Computed values

Task: estimate the rev-vdW-DF2//r2SCAN+rVV10 result for the reaction Ru(tmm)(CO)3 → Ru(tmm)(CO)2* + CO* (Ru(tmm)(CO)3 = tricarbonyl(trimethylenemethane)ruthenium) at a full inhibitor layer of iodoethane (bound by EtI → C2H4* + I* + ½ H2; 2.5 per nm²) on bare ruthenium(0001) (1.57 nm² supercell) (remark: not checked against measurements; from a constrained structure, not a true saddle; the inhibitors move aside, over an unknown barrier; the top may be a constrained point on the way into the layer).
Answer: E_TS relative to the separated reactants 0.73 eV and change in transition-state energy on inhibition, inhibited minus uninhibited, most favourable site on each surface 4.07 eV

Task: estimate the r2SCAN+rVV10 result for the reaction Mo(NMe2)4 → Mo(NMe2)3* + NMe2* (Mo(NMe2)4 = tetrakis(dimethylamido)molybdenum) at a full inhibitor layer of bis(dimethylamino)dimethylsilane (bound by SiMe2(NMe2)2 → SiC4H12N* + C2H6N*; 1.3 per nm²) on bare tungsten(110) (1.48 nm² supercell) (remark: not checked against measurements; the inhibitors move aside, over an unknown barrier).
Answer: E_TS relative to the separated reactants 1.69 eV, E_TS − E_IS, with the adsorbed state as initial state (IS) 2.36 eV and change in transition-state energy on inhibition, inhibited minus uninhibited, most favourable site on each surface 6.50 eV

Task: estimate the rev-vdW-DF2 on r2SCAN+rVV10 geometries result for the reaction Si-O + HF → Si-F + H-O of one molecule with one Si-O bond in BSG (Si30B8O72, B:Si = 4:15) (for one representative 1.63 Å Si–O bond, attacked Si coordinated by 4 O, leaving O by 2 Si, Si–O–Si angle 126°) (remark: barely checked against measurements; the glass is a bond-switching model; probably about 0.2 eV too low, to judge by coupled cluster on molecules; the highest of 2 saddles).
Answer: E_TS (vs. free gas + empty glass) 1.03 eV and activation energy relative to the molecule's lowest-energy state next to the bond 1.32 eV

Task: estimate the ωB97M-V//r2SCAN+rVV10 result for the reaction O-H* + Ru(EtCp)(dmpd) → O-Ru(EtCp)* + Hdmpd (Ru(EtCp)(dmpd) = (2,4-dimethylpentadienyl)(ethylcyclopentadienyl)ruthenium) at a full inhibitor layer of bis(dimethylamino)dimethylsilane (bound by SiMe2(NMe2)2 + H* → SiC4H12N* + C2H7N; 2.1 per nm²) on a-SiO2 (4.1 OH/nm²) (1.45 nm² supercell) (remark: not checked against measurements; one patch of a glass that a learned potential made; the slab has a lower form).
Answer: E_TS relative to the separated reactants 0.37 eV, E_TS − E_IS, with the adsorbed state as initial state (IS) 1.30 eV, change in transition-state energy on inhibition, inhibited minus uninhibited, most favourable site on each surface 0.83 eV, energy of the adsorbed products relative to the separated reactants -0.06 eV and energy of the separated products relative to the separated reactants 1.54 eV

Task: estimate the rev-vdW-DF2//r2SCAN+rVV10 result for the reaction O-H* + Ru(tmm)(CO)3 → O-Ru(CO)3(tmm·H)* (Ru(tmm)(CO)3 = tricarbonyl(trimethylenemethane)ruthenium) at a full inhibitor layer of trimethoxy(propyl)silane (bound by Si(nPr)(OMe)3 + H* → SiC5H13O2* + CH4O; 1.6 per nm²), less one molecule per cell, on a-Ta2O5 (4.7 OH/nm²) (1.27 nm² supercell) (remark: not checked against measurements; one patch of a glass that a learned potential made; the slab has a lower form).
Answer: E_TS relative to the separated reactants 0.50 eV, E_TS − E_IS, with the adsorbed state as initial state (IS) 1.08 eV, change in transition-state energy on inhibition, inhibited minus uninhibited, most favourable site on each surface 0.17 eV and energy of the adsorbed products relative to the separated reactants -0.80 eV

Q: What does rev-vdW-DF2//r2SCAN+rVV10 give for the reaction SiH4(g) → SiH3* + H* (dissociative adsorption; SiH3 goes to the In adatom and H to the In rest atom) at an adatom and the nearest rest atom (bare In and bare In) on clean InN(0001)-(2×2) with In adatoms (1.30 nm² surface cell) (remark: r2SCAN+rVV10 missed its lab check on barriers; its electronic state is in doubt; other bonds change too)?
A: The E_TS relative to separated reactants is -0.05 eV.

Q: What does r2SCAN+rVV10 give for the reaction [C4H9S]* + Hf(NMe2)4 → NMe2* + [C4H9S]Hf(NMe2)3 (Hf(NMe2)4 = tetrakis(dimethylamido)hafnium) at a full inhibitor layer of butanethiol (bound by BuSH → C4H9S* + ½ H2; 5.9 per nm²), less one molecule per cell, on bare molybdenum(110) (1.54 nm² supercell) (remark: not checked against measurements; from a constrained structure, not a true saddle)?
A: The E_TS relative to the separated reactants is 4.83 eV and the E_TS − E_IS, with the adsorbed state as initial state (IS) is 5.41 eV.

Q: What does PBE0-D3(BJ) on r2SCAN+rVV10 geometries give for the reaction Si-C + H2O → Si-OH + H-C of one molecule with one Si-C bond in non-crystalline SiBCN with 8 atom % H (represented by Si28B24N54C8H10) (for one 1.82 Å bond between the attacked Si (bound to 3 N, 1 C) and the leaving C (bound to 1 B, 2 Si, at 106° and 133° to the bond), selected for a low-energy transition state) (remark: barely checked against measurements; the glass is a bond-switching model; other bonds change too; this glass's gap and easiest reactions may be those of defects; probably about 0.2 eV too low, to judge by coupled cluster on molecules; the attacked bond doesn't fully break; counted from a lower form of the glass)?
A: The E_TS (vs. free gas + empty glass) is 0.21 eV.